First-principles data

- Au3Cu (C2/m, No. 12): r2SCAN a 5.670 Å, b 5.659 Å, cell length c 8.545 Å
- Sc2PdZn6 (C2/m), (110) surface, 9.5 Å film: BLYP D(E) averaged from about 0.2 eV below to about 0.2 eV above EF 0.635 states/eV per atom
- Ti2NbRu3 (P4/mmm): SevenNet-l3i5 (machine-learned potential) (remark: without LO-TO splitting) ω_max(Γ) 265 1/cm
- Al5AsIn2Sb6 (Imm2, No. 44), neutral In-on-Al antisite defect (In_{Al}) (site 2 of 5), 28-atom supercell, referenced to the pure elements: HSE06 defect formation enthalpy ΔHf 0.19 eV
- Ir5Pt(1 0 0) surface (Cmmm, No. 65), d_slab = 7.7 Å: vdW-DF-cx (remark: doubtful) D(E) averaged from about 0.2 eV below to about 0.2 eV above EF 1.401 states/eV per atom
- Co4Ni5(1 0 0) surface (I4/mmm, No. 139), d_slab = 11.0 Å: PBEsol D(E) averaged from about 0.2 eV below to about 0.2 eV above EF 1.180 states/eV per atom, spin polarization near the Fermi level -70.71 %, max. atomic spin moment ms 1.920 μ_B
- L12 Ir3Ti (Pm-3m, No. 221), W dopant on a Ti site (W_{Ti}), 1 of 8 replaced: PET-MAD-S 1.6 (machine-learned potential) substitution energy E_sub 1.42 eV
- MgLa2 (P4/mmm), (110) surface, 7.9 Å film: r2SCAN mean nearest-neighbor separation 3.373 Å, film thickness t from the outermost nuclear positions 5.549 Å, smallest interatomic separation 3.310 Å
- Sb5ScY4 (I4/m, No. 87): PBEsol volume per atom 27.8 A^3/atom
- La2ScRh4P3 (P-4m2), neutral La vacancy, 30-atom cell: PBEsol D(E) averaged from about 0.4 eV below to about 0.4 eV above EF 0.547 states/eV per atom
- AgAl3Ni (I4mm, No. 107), Zn dopant on an Al site (Zn_{Al}) (next to 4 Ag and 8 Al), 1 of 15 replaced: PBEsol D(E) averaged from about 0.4 eV below to about 0.4 eV above EF 0.398 states/eV per atom
- AgCl7Rb2(0 1 0) surface (C2/m, No. 12), d_slab = 10.3 Å: HSE06 mean nearest-neighbor separation 2.501 Å, film thickness t from the outermost nuclear positions 10.30 Å, smallest interatomic separation 2.277 Å